Computed values

| Crystal | Space group | Case | Functional | Remark | Result |
|---|---|---|---|---|---|
| WPd3Cu2 | P4/mmm | - | DFT (LDA) | - | electronic density of states near the Fermi level (within about 0.4 eV) 0.659 states/eV per atom |
| CaY2O4 | Cmcm | - | DFT-HSE06 | - | theoretical width of the largest electronic gap close to EF 4.767 eV; theoretical highest occupied to lowest unoccupied eigenvalue gap 4.767 eV |
| ZrS2 (zirconium disulfide) | - | atomically thin sheet | HISS | - | electron affinity 5.08 eV |
| Fe2P2O7 (ferrous pyrophosphate) | - | thin film exposing the (010) face, around 12 angstroms thick, outermost iron swapped out for chromium | DFT-PBEsol | - | vacuum work function 4.21 eV |
| orthorhombic Mg5TiIr6(001) surface | Immm, No. 71 | d_slab = 13.0 Å | DFT-r2SCAN | - | theoretical band gap 0.00 eV |
| rhombohedral HfTe2 (hafnium ditelluride) | R-3m, No. 166 | atomically thin sheet, 1-layer | HSE06+D3(BJ) | doubtful | theoretical minimum vertical band gap 1.158 eV |
| tetragonal CrNi4 | I4/m, No. 87 | - | MACE-MPA-0 (machine-learned potential) | - | Hill-averaged shear modulus GH 99.93 GPa; VRH Young's modulus 257.8 GPa; elastic stiffness constant C11 312.3 GPa; elastic stiffness constant C12 134.4 GPa; elastic stiffness constant C13 165.6 GPa; elastic stiffness constant C33 285.4 GPa |
| cubic Rh2NiAl(110) surface | Fm-3m, No. 225 | d_slab = 8.3 Å | DFT-PBEsol | - | magnetic moment 0.34 μB per atom |
| trigonal Sc2Zn2O5(10-10) surface | P-3m1, No. 164 | d_slab = 11.0 Å | DFT-PBEsol | - | surface formation energy 1.18 J m⁻² |
| orthorhombic ordered Cd0.4Zn0.6O | Imm2, No. 44 | Zn-site Cu (Cu_Zn) (site 1 of 2), 1 in every 9 substituted | N12 | doubtful: it includes the strain energy of another functional's geometry | substitution energy E_sub 2.74 eV |
| tetragonal K4LiAg3Se4 | I-42m, No. 121 | - | DFT-PBEsol | - | crystal density 4.469 g/cm^3; average nearest-neighbor distance 2.897 angstrom; a 6.282 angstrom; lattice constant c 15.12 angstrom; mean interatomic distance between silver and its 4 nearest neighbouring atoms 2.744 angstrom; mean interatomic distance between lithium and its 4 nearest neighbouring atoms 2.679 angstrom |
| tetragonal La2PdCu3As4 | P-4m2, No. 115 | - | DFT-HSE06 | - | electronic density of states near the Fermi level (within about 0.4 eV) 0.240 states/eV per atom |
| tetragonal Ta4CrFe3 | P4/mmm, No. 123 | - | DFT-r2SCAN | - | a 3.062 angstrom; lattice constant c 12.30 angstrom |
| monoclinic MgCd5Te6 | Cm, No. 8 | - | r2SCAN-L | - | theoretical band gap 1.31 eV |
| rhombohedral Ga5Al2As6Sb | R3m, No. 160 | neutral Ga vacancy (V_Ga) (site 5 of 5), pure-element reservoirs, 42-atom supercell | DFT-r2SCAN | - | formation energy 3.71 eV |
| orthorhombic Ca2In3(100) surface | Fdd2, No. 43 | d_slab = 10.8 Å | DFT-r2SCAN | - | average nearest-neighbor distance 3.062 angstrom; vertical distance between the film's topmost and bottommost nuclei 9.335 angstrom; shortest interatomic distance d_min 2.924 angstrom |
| Sc6AsP2Sb3 | C2/m | - | DFT (LDA) | - | electronic density of states near the Fermi level (within about 0.4 eV) 0.259 states/eV per atom |
| orthorhombic Ti5VRh6(001) surface | Immm, No. 71 | d_slab = 18.1 Å | DFT-HSE06 | - | vacuum work function 4.38 eV |
| BaRuO4 | P21/c | - | r2SCAN+rVV10 | - | maximum local spin moment 0.915 μ_B |
| monoclinic Pd4AuSn(100) surface | C2/m, No. 12 | d_slab = 8.4 Å | DFT-PBEsol | - | vacuum work function 4.61 eV |
| trigonal LaGaGe | P3m1, No. 156 | Ga-site Cu (Cu_Ga), 1 in every 8 substituted | DFT-r2SCAN | - | substitution energy E_sub 0.11 eV |
| CaPbO3 | Pnma | - | r2SCAN+rVV10 | - | mean atomic volume 13.5 Å³/atom |
| tetragonal Cu2ZrF8(101) surface | I422, No. 97 | d_slab = 4.7 Å | DFT-r2SCAN | - | maximum local spin moment 0.774 μ_B |
| monoclinic ordered Sr0.5Ca0.5N2 | C2, No. 5 | Sr-site Lu (Lu_Sr), 1 in every 4 substituted | DFT-HSE06 | - | electronic density of states near the Fermi level (within about 0.4 eV) 0.334 states/eV per atom |